Calculated properties

Si-I, F_i–Se_Si center, spin state with total moment 0 μB for defect charge +1 and 1 μB for defect charge 0 | HSE06 (remark: it has rearranged away from the named sites; depends on the cell's size; such energies were too low in their lab check) | vertical photoionisation energy for electron release from charge state 0 0.07 eV | vertical emission energy for radiative hole capture at charge state 0 1.07 eV | vertical photoionization energy for hole emission from charge state +1 1.10 eV
amorphous InGaZnO4 with a surface OH density of 6.9 nm⁻², band of the Ga-O stretch of OH bonded to Ga (2 modes per cell) at the reacting site after the step O-HfCl3* + H2O → O-HfCl2(OH)* + HCl (earlier: HfCl4 binds at O-H and loses Cl as HCl), cell covering 1.2 square nanometres | r2SCAN+rVV10 (remark: such values missed their lab check in r2SCAN+rVV10; one small patch, and a learned potential made the glass; other bonds also changed, which the equation doesn't show; the product may have lower forms) | harmonic vibrational frequency of the band's lowest mode 633 cm⁻¹ | harmonic wavenumber of the highest mode in the band 654 cm⁻¹
luzonite Ga0.75Al0.25As (P-43m), Ge_Ga defect, ordered alloy, elemental reference states for all atomic chemical potentials | HSE06 (remark: not checked against measurements) | defect formation enthalpy with the Fermi energy at midgap 1.13 eV | most stable charge state with the Fermi level at midgap 1 e | formation energy in the +1 charge state with the Fermi level at the valence band maximum 0.29 eV | formation energy in the 0 charge state with the Fermi level at the valence band maximum 1.95 eV
gaseous GeH2(NMe2)2, name: bis(dimethylamino)germane | G0W0@ωB97X-D3(BJ)//ωB97X-D3(BJ) (remark: not checked against measurements) | binding energy of occupied level 14, counted from the highest, with levels of like energy grouped 20.8 eV | binding energy of occupied level 15, counted from the highest, with levels of like energy grouped 22.8 eV | binding energy of occupied level 16, counted from the highest, with levels of like energy grouped 27.5 eV
corundum (Al2O3), Si_Al–Si_Al center, charge +1, spin 1/2, about C1 symmetry, nucleus: O with 1 Si at 1.73 Å and 3 Al at 1.89 to 2.10 Å, 1.73 Å from the atom with the most spin | PBEsol on HSE06 geometries (remark: this charge is never the stable one) | isotropic ¹⁷O HFCC -122 MHz | anisotropic ¹⁷O hyperfine coupling constant b (A∥ = a + 2b) -8.55 MHz | ∫(ρ↑ − ρ↓) dV over the atom's Voronoi cell 0.063 electrons
wurtzite GaN (P63mc), Ca on Ga's site next to interstitial F, charge -1, C1 symmetry, local vibrational mode: the 3rd highest of 9, mostly of atoms other than the defect's F | HSE06 at r2SCAN's lattice (remark: may lie within the host's longitudinal optical band) | harmonic frequency ω 745 cm⁻¹
the gas-phase ion-pair formation e⁻ + TiF4(OH2) → TiF3(OH2)⁺ + F⁻ + e⁻ | CCSD(T)//ωB97X-D3(BJ) (remark: not checked against measurements; some of this molecule's thresholds have a large triples correction) | thermochemical reaction threshold ΔE(0 K) 9.67 eV
sinoite (N2OSi2), N_O–N_O center, charge +1, spin 1/2, about Cs symmetry, nucleus: O with 2 Si at 1.62 Å, 4.01 Å from the atom with the most spin | HSE06 | smallest-magnitude principal value of the ¹⁷O hyperfine tensor -0.01 MHz | ¹⁷O principal hyperfine coupling constant (middle by magnitude) 0.02 MHz | principal component of A(¹⁷O) with the largest absolute value -1.94 MHz | core-polarization contribution to the ¹⁷O isotropic hyperfine coupling constant 0.36 MHz
B2Ti (P6/mmm), In_B defect, chemical potentials bounded by the elemental phases or spontaneous vacancy formation, competing compounds not considered | r2SCAN (remark: not checked against measurements; may not be converged with the cell's size) | defect formation energy of dissolved In, Ti-rich chemical potentials, bulk In reference 7.05 eV | defect formation energy of dissolved In, B-rich chemical potentials, bulk In reference 8.73 eV
Rh_i in amorphous Zn2SiO4, charge state -1, E_F at midgap, averaged over the lowest-energy site of each cell | HSE06 on r2SCAN geometries (remark: not checked against measurements; a learned potential made the glass; the glass settled further in some cells) | solution energy relative to a free Rh atom -0.61 eV
rutile (O2Ti), Tc_Ti defect, spin state with total moment 2 μB for defect charge +1 and 3 μB for defect charge 0 | r2SCAN (remark: depends on the cell's size; the host also self-traps holes; such barriers missed their lab check, and real ones can be far lower) | ΔE_b for h⁺ capture (Marcus), initial charge state 0 0.02 eV
reaction TiBr* + H* → Ti* + HBr* on Si/Ti-terminated C54-TiSi2(131) (axes a < b < c) | harmonic transition-state theory on rev-vdW-DF2 (remark: this method missed its lab check on barriers; no saddle, and the path may rise further) | base-10 logarithm of the per-site forward rate constant in s⁻¹ at 200 °C and unit coverages -10.7 | base-10 logarithm of the per-site forward rate constant in s⁻¹ at 300 °C and unit coverages -6.3 | base-10 logarithm of the per-site forward rate constant in s⁻¹ at 400 °C and unit coverages -3.2
N2O adsorbed on the (111) face of rhodium already covered with 1.9 cyclopentadienyl ligands per square nanometer, 1.57 nm² of surface per periodic cell | RPBE//rev-vdW-DF2 (remark: the same calculation in rev-vdW-DF2 missed its lab check on clean surfaces) | adsorption energy E_ads (negative = bound) 0.12 eV
non-crystalline Ga-Zn oxide of metal composition Ga:Zn = 5:1, Ga atom (bonded to 4 O; 3.76 Å from the defect) at an O vacancy with one H 2.1 Å away (charge -1; as H on metal; the missing O was bonded to 3 Ga; the metals nearest to the vacant site are Ga at 1.5 Å, Ga at 1.7 Å, Ga at 2.5 Å, Ga at 3.5 Å and Zn at 3.5 Å) | r2SCAN (remark: such values missed their lab check; a learned potential made the glass; metals trap two of the electrons) | ⁷¹Ga quadrupole coupling constant (C_Q) 5.8 MHz | electric-field-gradient (EFG) asymmetry η 0.71
non-crystalline In-Zn oxide of metal composition In:Zn = 5:1, O atom (bonded to 2 In and 2 Zn; 2.86 Å from the defect) at an O vacancy (charge +2; the missing O was bonded to 3 In; nearest metals In at 2.2 Å, In at 2.4 Å, In at 2.7 Å, Zn at 2.9 Å and In at 3.4 Å) | r2SCAN (remark: not checked against measurements; a learned potential made the glass; without the cell's charged background, about 0.2 eV higher per unit of positive charge; with the core hole its sign may differ) | ΔE_B(O 1s, initial state) with respect to the pristine-film O average 0.48 eV | initial-state ΔBE(O 1s) vs. the same atom without the defect 0.66 eV
amorphous InGaZnO_x (In/Ga/Zn molar ratio 3/2/1), O atom (neighbours In at 2.13 Å (which has 5 O), In at 2.29 Å (5 O), In at 2.32 Å (6 O), In at 2.33 Å (5 O); 2.4 Å from the defect) at an O vacancy (charge 0; the missing O was bonded to 3 In; nearest metals In at 1.9 Å, In at 1.9 Å, In at 2.5 Å, In at 3.0 Å and Ga at 3.4 Å) | HSE06 on r2SCAN geometries (remark: such values missed their lab check; a learned potential made the glass) | nuclear quadrupole coupling constant C_Q of ¹⁷O -2.46 MHz | electric-field-gradient (EFG) asymmetry η 0.45
vacancy of Mo beside O on Se's site in free-standing monolayer 2H-MoSe2 | dielectric-dependent range-separated hybrid r2SCAN (remark: such values missed their lab check) | transition level ε(−/2−) measured from the VBM 2.20 eV | transition level ε(−/2−) measured down from the CBM 0.23 eV | (-1/-2) charge transition level relative to the vacuum level -3.78 eV
shorted capacitor of tetragonal (P4mm) PbTiO3 (001) on SrO-ended SrRuO3(001) and under Pt(001), 17-cation-plane film with TiO2 terminations, cubic-perovskite SrRuO3 and fcc Pt matched to the film in-plane lattice, sharp interfaces, single domain, P pointing toward the bottom interface, planes counted from the top | r2SCAN+rVV10 (remark: not checked against measurements) | electronic density of states D(E_F) in cation layer 1 0.054 per eV per cation | electronic density of states D(E_F) in cation layer 2 0.0054 per eV per cation | electronic density of states D(E_F) in cation layer 3 0.0027 per eV per cation | electronic density of states D(E_F) in cation layer 4 0.00011 per eV per cation | electronic density of states D(E_F) in cation layer 5 9.3e-05 per eV per cation | electronic density of states D(E_F) in cation layer 6 1.1e-05 per eV per cation
(101)-oriented α-cristobalite SiO2 with a single-silanol surface concentration of 4.9 × 10¹⁴ cm⁻², C atom (in C5H5O3Ru; bonded to H, 2 C and Ru; one of 3 alike) of the adsorbed product of the step O-Ru(C5H5)* + O3 → O-Ru(C5H5O3)* (earlier: RuCp2 binds at O-H and loses Cp as CpH), θ = 0.61 nm⁻² | r2SCAN+rVV10 (remark: the product may have lower forms) | d_C-H 1.08 Å | shortest C–C bond length 1.42 Å | upper end of the C–C bond-length range 1.51 Å | d_C-Ru 2.14 Å | z − z(top heavy atom of the adsorbate-free surface) 2.1 Å
Pt(MeCp)Me3 adsorbed on bare wurtzite ZnO(10-10), not dissociated, surface concentration 0.75E14 cm-2 | ωB97M-V//r2SCAN+rVV10 (remark: not checked against measurements; partly dissociated, with a bond stretched by over 18%) | adsorption energy (negative if bound) -1.26 eV
aqueous cleavage of the Si-Sb bond of SiF3-SbH2 (a cluster model of antimony-doped silicon) by F⁻, associative attack at 1 molar etchant, with 3 more water molecules included explicitly | PBE0-D3(BJ)/SMD//B3LYP-D4 (remark: this method missed its lab check; the change with temperature is unreliable; rough, as its top isn't a saddle) | log10 of the Eyring rate constant per bond (s⁻¹) at 80 °C and 1 M etchant 6.0
cubic rocksalt (B1) Al0.75Sc0.25N with calcium and titanium substituting 8.33% and 8.33% of the cations, respectively, zero external stress, random alloy modelled by one Al28Sc12Ti4Ca4N48 SQS | r2SCAN+rVV10 | crystal volume per cation-sublattice site 19.45 Å³
GaMe3 adsorbed on bare rutile GeO2(110), coverage 0.93 per nm², reacted: split into GaC2H6 (on O) and CH3 (on Ge), 1 Ga-C bond opened | HSE06-D3//r2SCAN+rVV10 (remark: not checked against measurements; depends on the slab's thickness; other products may be lower) | reactive adsorption energy relative to the gas-phase molecule (negative = exothermic) -2.74 eV
BP (F-43m) with Ge on 3.12% of the P sites (1.3×10²¹ cm⁻³), periodic array of neutral dopants, at the undoped r2SCAN lattice, no spin-orbit coupling | HSE06 on r2SCAN geometries (remark: this method missed its lab check) | hole conductivity effective mass 0.425 m_e | Drude plasma frequency 2.08 eV